Computed values

ZnPd2In in Fm-3m, #225 | rVV10 | formation energy per atom: -0.5 eV/atom
LaScC in Pmmn | SG4 | formation energy per atom: -0.3 eV/atom